First-principles data

Calculations on the reaction Ru(tmm)(CO)3 → C7H5O3Ru* + H* (by C-H scission; Ru(tmm)(CO)3 = tricarbonyl(trimethylenemethane)ruthenium) at a full inhibitor layer of acetylacetone (enol) (bound by Hacac → C5H7O2* + ½ H2; 2.5 per nm²) on bare Ru(0001) slab (1.57 nm² surface unit cell) with r2SCAN+rVV10 yield a reacting C-H distance at the transition state of 1.48 Å, a reacting H-Ru distance at the transition state of 1.65 Å and a reacting C-Ru distance at the transition state of 2.12 Å. Calculations on the reaction Zr(NMe2)4 → C8H23N4Zr* + H* (by C-H scission; Zr(NMe2)4 = tetrakis(dimethylamido)zirconium) at a full inhibitor layer of butanethiol (bound by BuSH → C4H9* + S* + ½ H2; 2.7 per nm²) on bare W(110) slab (1.48 nm² surface unit cell) with r2SCAN+rVV10 yield a reacting C-H distance at the transition state of 1.50 Å, a reacting H-W distance at the transition state of 1.98 Å and a reacting C-W distance at the transition state of 3.08 Å.